Simulation summary

1. KHgS (space group C2/m): PBEsol volume 27.5 Å³/atom
2. ordered Mg₀.₅Zn₀.₅S (space group Pmn2₁): PET-OMAD-S (machine-learned potential) volume 20.8 Å³/atom
3. Zn₂Al₃ (space group P3̄m1): PBEsol volume 15.5 Å³/atom
4. Zr₁₂O₃N (space group P312): PBEsol volume 17.5 Å³/atom
5. Pd₈Ag (space group C2/m): r2SCAN volume 15.2 Å³/atom
6. CaIrGaAl (space group R3m): MACE-MPA-0 (machine-learned potential) volume 21.0 Å³/atom
7. Mg₂Zn₃S₂O₃ (space group P1): r²SCAN+D3(BJ)-ATM volume 14.6 Å³/atom
8. Y2Ga2S (space group C2/m): PET-MAD-S 1.6 (machine-learned potential) volume 21.2 Å³/atom
9. V₅Co₈ (space group R3̄m): PBEsol volume 11.2 Å³/atom
10. NiPtAl4 (space group P4/mmm): PBEsol volume 16.0 Å³/atom
11. ScInCr₂O₈ (space group P3̄m1): SevenNet-l3i5 (machine-learned potential) volume 17.3 Å³/atom
12. LaYCrN₄ (space group P2₁/m): MACE-MPA-0 (machine-learned potential) volume 14.6 Å³/atom
13. Hf2As (space group I4/mmm): r2SCAN volume 18.9 Å³/atom
14. Ca₃PdAl₃Ge₂ (space group P6̄2m): SG4 volume 20.0 Å³/atom
15. PtSnNb2S8 (space group Pm): r²SCAN+rVV10 volume 20.5 Å³/atom
16. NaLuRhSb (space group Imm2): SevenNet-0 (machine-learned potential) volume 19.6 Å³/atom
17. Rh₃PtAl₄ (space group Pmmm): r2SCAN volume 13.5 Å³/atom
18. Ga₄NP₂As (space group Cm): PBEsol volume 18.1 Å³/atom
19. CrPtNi₆ (space group Fmmm): PBEsol volume 11.1 Å³/atom
20. ordered Cd₀.₂Hg₀.₈S (space group I4̄): PBEsol volume 25.4 Å³/atom
21. Ti₃MnCo₄ (space group Im3̄m): r2SCAN volume 12.9 Å³/atom
22. full-Heusler TiMn₂Ge (space group Fm3̄m): PBEsol volume 12.2 Å³/atom
23. TiNiAl₆ (space group C2): SevenNet-l3i5 (machine-learned potential) (remark: doubtful: it relaxed to a cell whose proportions differ from the given one's by over 8%) volume 15.2 Å³/atom
24. La₃AgAu (space group Cmcm): HSE06 volume 29.9 Å³/atom
25. RuPdGa₂ (space group P4/mmm): PET-MAD-S 1.6 (machine-learned potential) volume 13.8 Å³/atom
26. Pb₄HgSe₅ (space group C2/m): MACE-MPA-0 (machine-learned potential) volume 29.1 Å³/atom
27. Cu₂NiAl₃ (space group P4/mmm): PET-OMat-S (machine-learned potential) volume 12.8 Å³/atom
28. Sc3ZnAl2 (space group P4/mmm): PBEsol volume 18.5 Å³/atom
29. CoPt₂Pd (space group R3̄m): PET-OMat-S (machine-learned potential) volume 14.5 Å³/atom
30. Ir2Rh3Pt2 (space group C2/m): r2SCAN volume 14.3 Å³/atom
31. Cd8Mg2SeSTe8 (space group P1): PET-OMat-S+D3(BJ) (machine-learned potential) volume 32.5 Å³/atom
32. Ti₆FeCo₃Zn₂ (space group I4mm): PBEsol volume 13.3 Å³/atom